Simulation summary

[HSE06-D3(BJ)//r2SCAN+rVV10] amorphous HfO2 with 6.7 OH per nm², (cyclopentadienyl)trimethoxohafnium adsorbed on a full inhibitor layer of acetic acid (bound by AcOH + OH* → C2H3O2* + H2O; 6.7 per nm²), less one molecule per cell,, 1.19 nm² cell (remark: not checked against measurements; includes a rearrangement of the surface; one patch of a glass that a learned potential made): non-dissociative adsorption energy (negative if bound) = -0.84 eV